Simulation summary

Sr2MoWO8 (I-4) was studied in DFT-PBE (remark: doubtful), where its me* equals 3.56 m_0.